{"formula": "tetragonal Zr₂MoCu", "sg": "P4/mmm, No. 123", "case": "(110) surface plane, 7.1 Å slab", "xc": "MGGAC", "work function [eV]": 4.31}
{"formula": "monoclinic Ag₂Al", "sg": "C2/c, No. 15", "case": "(100) surface plane, 3.5 Å slab", "xc": "PBEsol", "work function [eV]": 4.48}
{"formula": "monoclinic Au₂Ag₈Zn", "sg": "C2/m, No. 12", "case": "(110) surface plane, 7.8 Å slab", "xc": "r2SCAN", "work function [eV]": 4.18}
{"formula": "tetragonal YNbSi", "sg": "I4/mmm, No. 139", "case": "(100) surface plane, 7.9 Å slab", "xc": "HSE06", "work function [eV]": 3.49}
{"formula": "ScNbGe", "case": "film, in (001) orientation,, ≈7-Å-thick layer with the outermost Sc substituted by As, indices in the ordered crystal's lattice basis", "xc": "HSE06", "remark": "doubtful", "work function [eV]": 4.44}
{"formula": "cubic CaMgAgGa", "sg": "F4̄3m, No. 216", "case": "(110) surface plane, 4.9 Å slab", "xc": "HSEsol", "work function [eV]": 3.10}
{"formula": "CuZnTe2", "sg": "P3m1", "case": "(11-20) surface, 4.1 Å film", "xc": "PBEsol", "work function [eV]": 5.28}
{"formula": "orthorhombic SrMg₂Pt", "sg": "Cmcm, No. 63", "case": "(001) surface plane, 8.1 Å slab", "xc": "r2SCAN+SOC", "work function [eV]": 3.21}
{"formula": "monoclinic Y₆P₅As", "sg": "C2/m, No. 12", "case": "(010) surface plane, 6.0 Å slab", "xc": "GAM", "work function [eV]": 3.78}
{"formula": "tetragonal SrCuGa₂Al", "sg": "I4̄m2, No. 119", "case": "(100) surface plane, 6.3 Å slab", "xc": "r2SCAN+SOC", "work function [eV]": 3.52}
{"formula": "BaAg2AlSe4", "sg": "I222", "case": "(001) surface, 12.0 Å film", "xc": "r2SCAN+SOC", "work function [eV]": 5.75}
{"formula": "Ba₇Sr₄Ca", "case": "film, in (101̄0) orientation,, ≈12-Å-thick layer with the outermost Ba substituted by Rb, indices in the ordered crystal's lattice basis", "xc": "HSEsol", "work function [eV]": 2.23}
{"formula": "Y3CTe", "sg": "Cmcm", "case": "(100) surface, 7.6 Å film", "xc": "r2SCAN", "work function [eV]": 2.97}
{"formula": "PtAg5", "case": "(10-10) film, about 13 Å thick ({11-20} on the underlying hexagonal axes)", "xc": "HISS", "work function [eV]": 4.20}
{"formula": "A15 iron", "case": "(001) surface plane, 11.6 Å slab", "xc": "BEEF-vdW", "work function [eV]": 4.18, "expt.": "Fe (Im-3m): work function = 4.4 eV ((001) face, approximate value)"}
{"formula": "tetragonal Ni₃Cu", "sg": "P4/mmm, No. 123", "case": "(110) surface plane, 3.5 Å slab", "xc": "mBEEF", "work function [eV]": 4.83}
{"formula": "trigonal PdCo₂NiGe₂", "sg": "P3m1, No. 156", "case": "(112̄0) surface plane, 4.0 Å slab", "xc": "PBEsol+SOC", "work function [eV]": 4.74}
{"formula": "zirconium monosulfide", "case": "film, in (100) orientation,, ~9 Å thick, outermost S replaced by O", "xc": "PBEsol", "work function [eV]": 3.22}
{"formula": "TaSn₂S₄Se₂", "case": "Te-for-S substitution (next to 3 Sn) in a sheet, 1/12 substitution", "xc": "HSE06", "remark": "doubtful", "work function [eV]": 5.43}
{"formula": "trigonal La₂Pd₆Sn", "sg": "P3̄m1, No. 164", "case": "(101̄1) surface plane, 15.4 Å slab", "xc": "HSE06", "work function [eV]": 2.77}
{"formula": "tetragonal HfMoN", "sg": "P4/nmm, No. 129", "case": "(110) surface plane, 9.0 Å slab", "xc": "r2SCAN+rVV10+SOC", "work function [eV]": 3.75}
{"formula": "hexagonal MgNi₃", "sg": "P6₃/mmc, No. 194", "case": "(0001) surface plane, 4.1 Å slab", "xc": "r2SCAN", "work function [eV]": 4.16}
{"formula": "rhombohedral MnPdS₂", "sg": "R3̄m, No. 166", "case": "(112̄0) surface plane, 9.3 Å slab", "xc": "r2SCAN", "work function [eV]": 5.05}
{"formula": "ZrTiTe4", "sg": "C2/m", "case": "sheet, 2 layers", "xc": "r2SCAN+D3(BJ)", "remark": "doubtful", "work function [eV]": 4.97}
{"formula": "β-TiCu₄", "case": "(001) surface plane, 19.2 Å slab", "xc": "vdW-DF-cx", "work function [eV]": 4.61}
{"formula": "hexagonal La₃PdGa₃Ge₂", "sg": "P6̄2m, No. 189", "case": "(101̄0) surface plane, 6.3 Å slab", "xc": "HSE06", "work function [eV]": 2.74}
{"formula": "trigonal HfTiNbN₃", "sg": "P3m1, No. 156", "case": "(112̄0) surface plane, 4.6 Å slab", "xc": "HSE06", "work function [eV]": 3.39}
{"formula": "indium(I) selenide", "case": "film, in (001) orientation,, ~9 Å thick, outermost In replaced by Ag", "xc": "HSE06", "remark": "doubtful", "work function [eV]": 4.73}
{"formula": "CrNiN2", "sg": "I-42d", "case": "(110) surface, 9.1 Å film", "xc": "PBEsol", "work function [eV]": 5.16}
{"formula": "tetragonal CaFeNiSi₂", "sg": "I4̄m2, No. 119", "case": "(100) surface plane, 9.7 Å slab", "xc": "HSE06", "remark": "doubtful", "work function [eV]": 3.95}
{"formula": "monoclinic AgTeSe₄", "sg": "P2/c, No. 13", "case": "(010) surface plane, 7.9 Å slab", "xc": "r2SCAN", "work function [eV]": 5.79}
{"formula": "rhombohedral Ti₂TaNbC₃", "sg": "R3m, No. 160", "case": "(112̄0) surface plane, 4.6 Å slab", "xc": "r2SCAN", "work function [eV]": 3.53}